the gas-phase dissociative ionization e⁻ + Ni(C2H4)(CO) → Ni(CO) + C2H4⁺ + 2 e⁻ / CCSD(T)//ωB97X-D3(BJ) (remark: not checked against measurements; some of this molecule's thresholds have a large triples correction) / thermochemical onset at 0 K: 12.16 eV
niobium (Nb) (Im3̄m, cubic), Ti diffusing by the vacancy mechanism, replacing niobium, with a niobium-site vacancy as its partner / PBEsol on r²SCAN geometries (remark: the same calculation in r2SCAN missed its lab check on differences between solutes) / activation energy for diffusion including vacancy formation, thermal equilibrium vacancies: 3.31 eV / extrinsic diffusion activation energy (fixed vacancy concentration): 0.45 eV
bare Ru(0001), reaction [C5H14NSi]* + HfI4 → I* + [C5H14NSi]HfI3* at a full inhibitor layer of (dimethylamino)trimethylsilane (bound by SiMe3(NMe2) → SiC5H14N* + ½ H2; 1.9 per nm²), 1.57 nm² cell / r²SCAN+rVV10 (remark: an unconfirmed saddle) / Hf–N distance between the reacting atoms in the transition state: 2.92 angstrom / Hf–I distance between the reacting atoms in the transition state: 2.93 angstrom / I–Ru distance between the reacting atoms in the transition state: 2.79 angstrom
amorphous InGaZnO₄, O atom (bonded to 2 Ga and 2 Zn; to 1 Ga and 3 Zn without the defect; 3.64 Å from the defect) at interstitial H (charge -1; as a hydroxyl; nearest metals Zn at 2.4 Å, Ga at 2.5 Å, Ga at 2.5 Å, In at 2.7 Å and Zn at 3.2 Å) / HSE06 on r²SCAN geometries (remark: such values missed their lab check; a learned potential made the glass; metals trap two of the electrons, and in HSE06 such forms are almost never as stable as charge +1; includes a lasting rearrangement of the glass; the sign means little, as η is near 1) / ¹⁷O QCC (C_Q): 3.41 MHz
gas-phase dissociative ionization e⁻ + SiCl3(NMe2) → SiCl3⁺ + NMe2 + 2 e⁻ / CCSD(T)//ωB97X-D3(BJ) (remark: not checked against measurements) / thermochemical onset at 0 K: 12.08 eV
α-cristobalite SiO₂(101) with 4.9 Q3 silanols (single Si-OH) per nm², reaction O-Ru(EtCp)* + H2O + H2O → O-Ru(OH)* + EtCpH + H2O (co-reactant's ligand exchange; following O-H* + Ru(EtCp)(dmpd) → O-Ru(EtCp)* + Hdmpd; the grafted Ru is bonded to one O and one OH of the surface; dmpd = 2,4-dimethylpentadienyl), cell cross-section 1.63 nm² parallel to the surface / transition-state theory on RPBE//r²SCAN+rVV10 (remark: r2SCAN+rVV10 missed its lab check on barriers; a lower path may exist; a spin crossing wasn't calculated; the products lie above the transition state) / log10 k (s⁻¹) for barrier crossing from the adsorbed state, 100 °C: -1.8 / log10 k (s⁻¹) for barrier crossing from the adsorbed state, 200 °C: 1.2 / log10 k (s⁻¹) for barrier crossing from the adsorbed state, 300 °C: 3.2 / log10 k (s⁻¹) for barrier crossing from the adsorbed state, 400 °C: 4.6
AlMe2Cl adsorbed on GaN(0001), with H on three in four of the top Ga atoms, 0.95 intact molecules per nm² / HSE06-D3//r²SCAN+rVV10 (remark: not checked against measurements; the slab has an unscreened polarization field; a bond of the surface opens) / E_ads (vs. ½ [AlMe2Cl]2): -1.37 eV
bare Co(0001), reaction [C2H5O]* + HfCl4 → Cl* + [C2H5O]HfCl3 at a full inhibitor layer of ethanol (bound by EtOH → C2H5O* + ½ H2; 5.4 per nm²), less one molecule per cell,, 1.47 nm² cell, gas at 10 Pa / transition-state theory on rev-vdW-DF2//r²SCAN+rVV10 (remark: not checked against measurements; from a constrained structure, not a true saddle; other bonds change too; the reference layer relaxed to a lower form; the top may be a constrained point on the way into the layer; with estimated vibrations) / log10 of the site-normalized net reaction rate in s⁻¹ at 150 °C, with competing channels neglected: -1.7 / log10 of the site-normalized net reaction rate in s⁻¹ at 250 °C, with competing channels neglected: -1.2 / log10 of the site-normalized net reaction rate in s⁻¹ at 350 °C, with competing channels neglected: -0.9
single W adatom on diamond(111), with one H on each top C atom / r²SCAN+rVV10 (remark: a lower site between the capping atoms may have been missed) / nearest-neighbour distance to H at the preferred adsorption site: 2.57 angstrom / adatom z coordinate at its ground-state site, with the clean surface's topmost atom at z = 0: 2.14 angstrom / Bader charge in the ground-state adsorption site: 0.04 e / magnitude of the adatom's Hirshfeld magnetic moment (spin only) at the lowest-energy site: 5.61 Bohr magnetons
Ni(cyclo[CCHCHCHCH]) adsorbed on Si-terminated NiSi2(111) / RPBE//rev-vdW-DF2 (remark: the same calculation in rev-vdW-DF2 missed its lab check; some starts fell apart, so it may be short-lived) / E_f [reference phases: Ni(s), CH₄(g), H₂(g)]: 6.26 eV
Al2O3 on In0.5Ga0.5As(110), Ga atom (bonded to 3 As at 2.43 to 2.46 Å; 0.0 Å from the defect's centre; 1.3 Å into the In0.5Ga0.5As from the interface) at a Ga dangling bond (backed by three As) (charge +1; 1.3 Å into the In0.5Ga0.5As from the interface) in a stack / HSE (remark: one small model of the interface; the alloy is an ordered stand-in) / IAO partial charge on Ga in the ground state: 0.24 e
2H-MoS2 (P63/mmc), N on S's site next to interstitial H, 2H polytype, at the measured lattice, charge 0, C3v symmetry, atom: the defect's N, with 1 H and 3 Mo as neighbours / r²SCAN / maximum eigenvalue of the atom's 3×3 on-site Hessian block (all other atoms frozen): 58.4 eV/Å² / self-force constant along the middle principal axis with the rest of the lattice frozen: 16.6 eV/Å² / smallest eigenvalue of the on-site force-constant matrix with all other atoms held fixed: 16.4 eV/Å²
SiH₃CH₃ adsorption on Si-terminated MnP-type RhSi(011), axes ordered b < a < c / detailed balance with unit sticking on rev-vdW-DF2 (remark: this method missed its lab check on binding energies) / base-10 logarithm of the desorption rate constant in s⁻¹ at 200 °C: 10.8 / base-10 logarithm of the desorption rate constant in s⁻¹ at 300 °C: 11.5 / base-10 logarithm of the desorption rate constant in s⁻¹ at 400 °C: 12.1
NH₂- and NH-covered beta-phase Si₃N₄(0001) (6.0 and 6.0 per nm², respectively), surface N atom (bonded to 2 H and Si, and to Zn of the adsorbate; level with the adsorbate-free surface's top heavy atom) beside intact adsorbed ZnEt2, adsorbed at a surface density of 0.67 × 10¹⁴ per cm² / PBEsol ΔSCF on r²SCAN+rVV10 geometries (remark: its lab check passed, but had no case like this) / EB(N 1s) (adsorbate-free surface E_vac = 0, calibrated to one experimental line): 402.36 eV / EB(N 1s) − EB(substrate N 1s): 1.81 eV
an O vacancy with added NH near the interface of amorphous SiO2 on amorphous InGaZnO4 (model 2), 1.3 Å into the amorphous InGaZnO4 from interface 2 / r²SCAN (remark: one site in one model; a lower structure may be missing; not checked against measurements) / ΔE of passivation exchanging atoms with molecular N₂ and H₂ (negative means exothermic), EF = midgap of amorphous InGaZnO₄: 1.36 eV / passivation energy by reaction with NH₃ and release of H₂, negative if exothermic, Fermi level at midgap of amorphous InGaZnO₄: 2.35 eV
gas-phase dissociative electron attachment e⁻ + SiEt(NMe2)3 → Si(NMe2)3⁻ + C2H5 / B2GP-PLYP-D3(BJ)//ωB97X-D3(BJ) (remark: not checked against measurements) / thermochemical onset at 0 K: 2.74 eV
LuNiAl₄ (Cmcm, orthorhombic), r2SCAN-relaxed structure, a < c < b / r²SCAN+SOC + Boltzmann transport with a constant mean free path (remark: not checked against measurements) / orbital contribution to the transverse MR ratio (3-axis avg., B·λ = 100 T·nm): 2.7 % / orbital contribution to the transverse MR ratio (3-axis avg., B·λ = 1000 T·nm): 53 % / longitudinal orbital MR (three-axis average, field × mean free path = 100 T nm): 1.6 % / longitudinal orbital MR (three-axis average, field × mean free path = 1000 T nm): 25 %
rhombohedral lithium niobate (R3c, rhombohedral), Moᵢ defect / HSE (remark: the guest may have taken a host atom's site) / nearest-neighbour distance dNN of Mo (neighbour: O), charge +6: 1.80 angstrom / nearest-neighbour distance dNN of Mo (neighbour: O), charge +5: 1.80 angstrom / nearest-neighbour distance dNN of Mo (neighbour: O), charge +4: 1.94 angstrom / nearest-neighbour distance dNN of Mo (neighbour: O), charge +3: 2.09 angstrom
amorphous In-Ga-Zn oxide (In:Ga:Zn = 1:3:2), Zn atom (bonded to 4 O at 1.91 to 2.11 Å), defect-free, quenched sample 4 / r²SCAN (remark: such values missed their lab check; a learned potential made the glass) / ⁶⁷Zn quadrupolar coupling constant C_Q: 23.4 MHz / electric field gradient asymmetry parameter: 0.62
bare TiN(100), reaction [C4H3S]* + Ru(tmm)(CO)3 → [C4H3S]Ru(tmm)(CO)2* + CO (Ru(tmm)(CO)3 = tricarbonyl(trimethylenemethane)ruthenium) at a full inhibitor layer of thiophene (bound by thiophene → C4H3S* + ½ H2; 3.9 per nm²), less one molecule per cell,, 1.78 nm² cell, gas at 10 Pa / transition-state theory on r²SCAN+rVV10 (remark: not checked against measurements; an unconfirmed saddle; other bonds change too; with estimated vibrations) / log kb (base 10, backward reaction, s⁻¹) at 250 °C: 4.5
gas-phase dissociative electron attachment e⁻ + SnMe3(iPr) → SnMe3 + iPr⁻ / B2GP-PLYP-D3(BJ)//ωB97X-D3(BJ) (remark: not checked against measurements) / thermochemical onset at 0 K: 2.99 eV
short-circuited Pt(001)/PbTiO₃(001)/Pt(001) capacitor with a tetragonal P4mm film, 17 cation planes thick, ending in TiO2, fcc Pt strained to fit the film, abrupt single-domain model / r²SCAN+rVV10 (remark: not checked against measurements) / algebraically smaller principal strain of the electrode made commensurate with the film (compression negative): -1.4 % / maximum in-plane principal strain applied to the electrode to match the film (positive for tension): -1.4 %
substitutional chlorine impurity on a host site 2.3 Å below the stepped (321) face of molybdenum / rev-vdW-DF2 (remark: this method missed its lab check on pure metals) / substitution energy of Cl for Mo (Cl referenced to gas-phase HCl minus ½ H₂, Mo to solid Mo): 3.67 eV / E_seg (vs. equivalent site 4.0 Å deep, negative when this site is preferred): 0.06 eV
tetragonal P42/nmc HfO₂ with Cd substituting 9.38% of the cation sites and charge-compensating vacancies on 4.69% of the O sites, zero pressure, one Hf₂₉Cd₃O₆₁ SQS / HSE06 on r²SCAN+rVV10 geometries (remark: not checked against measurements; the tetragonal cell is distorted, and is tetragonal only on average) / computed bandgap energy (counting any defect levels): 5.1 eV